Crystal & Space group & Case & Theory & Remark & Result \\
\hline
tetragonal SrMg$_{2}$PtGe(100) & I4mm & 8.8 Å thick film & SG4 & - & surface energy 1.07 J/m2 \\
tetragonal CsNiC$_{2}$N$_{2}$Br & I4/mmm & - & DFT-PBEsol & - & largest spin moment on one atom 1.442 μB \\
La4Ni3Pt3Mn2Si8 & C2 & - & DFT-HSE06 & - & computed band gap 0.00 eV \\
WMoPt4 & - & (110) film, about 8 Å thick, with Ti for the outermost Mo & HSE12s & - & density of states within about 0.2 eV of the Fermi level 0.598 states/eV per atom \\
Cr3Si-type Nb$_{3}$Al & - & aluminum-site magnesium, substitution level 1/16 & r²SCAN+rVV10 & - & substitution energy 1.86 eV \\
triclinic Sn$_{2}$SiGeS$_{4}$Se$_{4}$ & P$\bar{1}$ & - & rev-vdW-DF2 & - & volume 23.1 Å³/atom \\
tetragonal SrNi$_{2}$Sb$_{2}$(100) & P4/nmm & 6.7 Å thick film & DFT-r2SCAN & - & mean distance to the nearest neighbour 2.651 Å; distance between the film's outermost nuclei 4.979 Å; shortest distance between two atoms 2.439 Å \\
hexagonal Ta$_{2}$Nb$_{2}$MoP$_{5}$ & P$\bar{6}$m2 & - & DFT-PBEsol & - & density of states within about 0.4 eV of the Fermi level 0.302 states/eV per atom \\
orthorhombic Ni$_{2}$PO$_{5}$ & Fddd & neutral vacancy on the nickel sublattice, 32-atom supercell & DFT-HSE06 & - & density of states within about 0.4 eV of the Fermi level 0.017 states/eV per atom; net spin moment of the cell 0.000 μB; largest spin moment on one atom 1.745 μB \\
monoclinic Mg$_{3}$Zn$_{3}$S$_{2}$Te$_{4}$ & Cm & neutral vacancy on the sulfur sublattice (next to 1 Mg and 3 Zn), 36-atom supercell, referenced to the pure elements & r²SCAN+rVV10+SOC & doubtful: it includes the strain energy of another functional's geometry & formation energy 4.05 eV \\
orthorhombic BaCu$_{3}$O$_{4}$ & Cmmm & copper-site lithium (site 1 of 2), Li doping level: 16.7% & DFT-r2SCAN & - & net spin moment of the cell 2 μB; largest spin moment on one atom 0.576 μB \\
Ca2SnO4 & Pbam & P substituting for Sn, 1 in 4 & DFT-r2SCAN & - & lattice constant a 5.685 Å; lattice constant b 9.563 Å; lattice constant c 3.254 Å; mean distance from the doped site to its 6 nearest neighbours 1.774 Å; change in volume per atom -2.933 % \\